Computed values

With ωB97X-D3(BJ), we obtain for gaseous La(OH)⁺ (doublet, cation of: hydroxolanthanum) an ω_1 (harmonic, 4 modes in ascending order) of 436 cm^-1, an ω_2 (harmonic, 4 modes in ascending order) of 442 cm^-1, an ω_3 (harmonic, 4 modes in ascending order) of 653 cm^-1 and an ω_4 (harmonic, 4 modes in ascending order) of 3914 cm^-1.

With RPBE, we obtain for pseudomorphic Pb on Mo(100) (remark: the same calculation in r2SCAN+rVV10 missed its lab check on wetting) an energy per atom to add ML 1, referenced to strain-free bulk metal (negative if wetting) of -0.98 eV, a formation energy per atom of monolayer 2 relative to the unstrained bulk metal of 0.12 eV, a γ(1 ML/substrate) − γ(bare substrate), with μ_metal = E_bulk of -1.55 J m-2, a cohesive energy per atom of the first monolayer on the substrate, including film–substrate bonding, vs. free atoms (positive = bound) of 3.48 eV and an energy cost per atom of placing the first monolayer in the second layer, with the substrate's top layer above it of 3.41 eV.

Calculations on HBr adsorbed on OH-terminated amorphous InGaZnO₄ (6.9 OH nm⁻²) (coverage 0.86 × 10¹⁴ cm⁻², molecular state) with r2SCAN+rVV10 (remark: one small patch, and a learned potential made the glass; the surface is metastable, as it has a lower form; at best metastable, as a reacted form is lower in r2SCAN+rVV10) yield a deformation energy of the surface of 0.08 eV, an E_def(adsorbate) of 0.05 eV, an interaction energy between the distorted adsorbate and distorted surface of -0.60 eV, a nonlocal vdW term of the adsorption energy of -0.17 eV, a ZPE change on adsorption of 0.04 eV and a highest harmonic wavenumber of the adsorbate of 1854 cm^-1.

Calculations on a Si atom (in C4H12NSi; bonded to 2 H and N, and to Si of the surface) of the adsorbed product of the step Si-H* + SiH2(NEt2)2 → Si-SiH2(NEt2)* + HNEt2 on Si(100)-(2×1):H with H–Si–Si–H dimers (adsorbed at a surface density of 0.85 × 10¹⁴ per cm²) with r2SCAN on r2SCAN+rVV10 geometries (remark: the product may have lower forms) yield an atoms-in-molecules (AIM) charge on Si in the ground state of 2.22 e, a final-state Bader charge of Si, including the core-hole charge of 1.24 e and a Bader electrons gained by the adsorbate upon core-hole creation (overestimates the charge transfer) of 0.91.

With TASK on r2SCAN geometries, we obtain for SnO2 (P42/mnm) with Nb on 6.25% of the Sn sites (1.7×10²¹ cm⁻³) (periodic array of neutral dopants, at the undoped r2SCAN lattice, no spin-orbit coupling) (remark: the same calculation in HSE06 missed its lab check; dopant states pin the Fermi level, so the carrier count is an estimate) a c-axis electron conductivity mass of the pristine host under equivalent rigid-band n-type doping of 0.256 m0 and an optical mass tensor component normal to c for undoped host bands rigidly filled to the same electron density of 0.311 m0.

Calculations on LiCu2Si (Fm-3m) with r2SCAN meta-GGA (remark: not checked against measurements) yield a PDOS_Li-s(EF)/ΣPDOS(EF) of 2 %, a percentage Li p character of the projected density of states at the Fermi level of 2 %, a PDOS_Cu-s(EF)/ΣPDOS(EF) of 5 %, a percentage Cu p character of the projected density of states at the Fermi level of 9 %, a Cu d-state weight in the summed PDOS at EF of 26 % and a PDOS_Si-s(EF)/ΣPDOS(EF) of 4 %.

Calculations on an unsupported 0.8-nm-thick nanosheet with (111) faces, made of Co (#225) (4-atomic-layer-thick film) with r2SCAN on rescaled PBEsol geometries (remark: a lower magnetic state may have been missed) yield a density of states at the Fermi level of 0.705 states/(eV atom).

With LAK on r2SCAN geometries, we obtain for an O atom (neighbours Zn at 2.05 Å (which has 4 O), In at 2.14 Å (3 O), In at 2.20 Å (6 O), In at 2.36 Å (6 O); 4.83 Å from the defect) at an O vacancy holding one H (charge 0; as H on metal; the missing O was bonded to 4 Zn; nearest metals Zn at 1.7 Å, Zn at 1.8 Å, Zn at 2.3 Å, Zn at 3.2 Å and Zn at 3.4 Å) in amorphous In-Zn mixed oxide with a molar In-to-Zn ratio of 1:2 (remark: a learned potential made the glass; this form is never the stable one in HSE06) a l = 0 component of the spin population in the atom's PAW augmentation sphere of 0.005 electrons and a np↑ − np↓ within the atomic PAW sphere of 0.077 electrons.

With r2SCAN meta-GGA, we obtain for Ru substituting for Al at the Σ7 (321)[-111] symmetric tilt grain boundary in CsCl-type RuAl (substituting for Al 1.3 Å from the boundary plane, one antisite atom per 1.00 nm²) (remark: not checked against measurements) a ΔE_seg from a substitutional site in bulk RuAl (negative = attractive) of -0.08 eV.

With HSE06 on r2SCAN+rVV10 geometries, we obtain for multilayer WS₂ with 5 layers in AbA–BcB–AbA–BcB–AbA registry (stacking written from the bottom layer up, anion sites capitalized) (remark: not checked against measurements) a conduction band edge at K with respect to the vacuum level above the slab of -3.805 eV, a layer-projected weight of the conduction band minimum (CBM) on layer 1 from the bottom of 0.00 %, a layer-projected weight of the conduction band minimum (CBM) on layer 2 from the bottom of 0.00 %, a layer-projected weight of the conduction band minimum (CBM) on layer 3 from the bottom of 100 %, a layer-projected weight of the conduction band minimum (CBM) on layer 4 from the bottom of 0.00 % and a layer-projected weight of the conduction band minimum (CBM) on layer 5 from the bottom of 0.00 %.

Calculations on O at the (202̄1)[12̄10] symmetric tilt grain boundary of hcp Ru (one solute per 0.72 nm² of boundary area) with r2SCAN meta-GGA (remark: not checked against measurements; the host has moments that may be an artifact) yield a segregation energy of the interstitial solute to the free surface, referenced to an interstitial site in bulk Ru, most favourable site on either fracture surface (negative favours segregation) of -4.17 eV.

Calculations on gaseous Hf(OEt) (name: ethoxohafnium) with ωB97M-V without VV10//ωB97X-D3(BJ) (remark: not checked against measurements) yield a rotationally averaged electronic polarisability in the static limit of 18.1 Å3.